Task: estimate the SevenNet-l3i5 (machine-learned potential) result for tetragonal Mg₆CoNiAu₄ (#139).
Answer: bulk modulus K 84 GPa

Task: estimate the DFT-r2SCAN result for orthorhombic Li₅Y₃ (#38) (remark: doubtful).
Answer: bulk modulus K 24 GPa

Q: What does PET-OMAD-S (machine-learned potential) give for NaLi3H4Se4 (P2)?
A: The bulk modulus K is 16 GPa.

Task: estimate the MACE-MPA-0 (machine-learned potential) result for monoclinic Ca₂ZnNBi (#11) (remark: doubtful: it relaxed to a cell whose proportions differ from the given one's by over 8%).
Answer: bulk modulus K 47 GPa